DFT results

Task: estimate the r2SCAN+rVV10 result for the reaction O-[C3H9Si]* + MoOF4 → O-MoOF3* + [C3H9Si]F at a full inhibitor layer of (dimethylamino)trimethylsilane (bound by SiMe3(NMe2) + H* → SiC3H9* + C2H7N; 2.8 per nm²), less one molecule per cell, on amorphous SiO2 with 4.1 OH/nm² (surface cell area 1.45 nm²) (remark: one patch of a glass that a learned potential made; the slab has a lower form).
Answer: Bader charge of the reacting O atom at the transition state -1.50 e, Bader charge of the reacting Si atom at the transition state 2.99 e, Bader charge of the reacting Mo atom at the transition state 2.98 e and Bader charge of the reacting F atom at the transition state -0.74 e